| Formula | Space group | Functional | Elastic stiffness c44 [GPa] | Hill-averaged Poisson ratio | Longitudinal sound velocity vl (polycrystalline) [km s⁻¹] | Transverse sound velocity vt of the polycrystalline aggregate [km s⁻¹] | Debye temperature from elastic constants [K] | expt. |
|---|---|---|---|---|---|---|---|---|
| Cs2NaScH6 | #225 | DFT (PBEsol) | 19.56 | 0.214 | 3.547 | 2.140 | 271.5 | - |
| Sc3In2AgSe8 | #160 | MACE-MPA-0 (machine-learned potential) | 11.50 | 0.369 | 3.771 | 1.718 | 193.8 | - |
| ordered Ta2Al0.5Ga0.5 | #97 | PET-MAD-S 1.6 (machine-learned potential) | 91.68 | 0.280 | 4.603 | 2.545 | 329.3 | - |
| HfMoGa | I4mm | PET-OMat-S (machine-learned potential) | 75.20 | 0.303 | 4.749 | 2.526 | 324.2 | - |
| Sr2RhAuN | #123 | PET-OMat-S (machine-learned potential) | 20.79 | 0.283 | 3.912 | 2.152 | 253.4 | - |
| α-B | R-3m | PET-OMAD-S (machine-learned potential) | 215.6 | 0.102 | 13.78 | 9.171 | 1549 | B (phase not stated): Poisson's ratio = 0.21, longitudinal speed of sound = 13.9 km/s, transverse speed of sound = 9 km/s, Debye temperature = 1219 K (calorimetric, crystalline, Debye fit 60-150 K) |
| Pb4SnS4Se | #166 | PET-MAD-S 1.6 (machine-learned potential) | 40.89 | 0.289 | 3.541 | 1.928 | 213.7 | - |
| HfAuCuAl | F-43m | HSE06 hybrid DFT | 54.09 | 0.385 | 4.069 | 1.757 | 232.2 | - |